{"compound": "RbTlBeCl4", "space_group": "P21/m", "method": "r2SCAN+rVV10", "formation energy [eV per atom]": -1.80}
{"compound": "C10H4S4", "space_group": "C2221", "method": "r2SCAN+rVV10", "formation energy [eV per atom]": 0.18}
{"compound": "YAgMnCl6", "space_group": "P-31c", "method": "r2SCAN+U+rVV10", "electron mass (in the ab plane) [m_e]": 1.6, "electron mass (along c) [m_e]": 1.5}
{"compound": "YRuIn4", "space_group": "Pmma", "method": "r²SCAN", "wavelength (dip in reflectance) [nm]": 440, "reflectance (dip in reflectance) [%]": 50}
{"compound": "CrFe5Rh6", "space_group": "Immm", "method": "r²SCAN", "site moments (Cr) [μB]": -3.31}
{"compound": "Mo2Pd4Pt3", "space_group": "P-1", "method": "r²SCAN", "interband ε2 (0.5 eV)": 120, "interband ε2 (0.75 eV)": 87, "interband ε2 (1 eV)": 73, "interband ε2 (1.25 eV)": 61, "interband ε2 (1.5 eV)": 52, "interband ε2 (2 eV)": 43}
{"compound": "Li2Fe2Mo3O12", "space_group": "Pbcn", "method": "HSE", "calculated least direct gap [eV]": 2.70}
{"compound": "NiFe(PO4)2", "space_group": "R3", "method": "r2SCAN+U", "shear modulus [GPa]": 47.8, "Young's modulus [GPa]": 124, "Poisson ratio": 0.30, "density [g/cm³]": 3.56, "hydrostatic bulk modulus [GPa]": 103, "universal anisotropy index": 0.12}
{"compound": "ThRhGeH", "space_group": "P4/nmm", "method": "HSE", "calculated band gap [eV]": 0.00}
{"compound": "Rb2LaNpS4", "space_group": "P2/m", "method": "r2SCAN+rVV10", "hole mass (along b) [m_e]": 1.7, "hole mass (along [101]) [m_e]": 3.0}
{"compound": "ZrAl2B28", "space_group": "P1", "method": "r²SCAN", "volume [Å³ per atom]": 7.9}
{"compound": "Zr2In5", "space_group": "P4/mbm", "method": "r²SCAN", "absorption of a small sphere in water (400 to 700 nm) [μm²/μm³]": 13, "absorption of a small sphere in water (700 to 1350 nm) [μm²/μm³]": 4.5}